Simulation summary

We ran MS0 on CrLiRb$_2$I$_6$ (space group P$\bar{3}$m1, trigonal) (biaxial ε$_∥$ = -0.75%, (0001) plane) and found that its net magnetic moment is 0.3 μB per atom.

When GaSrBO$_4$ (space group Pnma, orthorhombic) is calculated with B3LYP, the calculated band gap is 5.7 eV.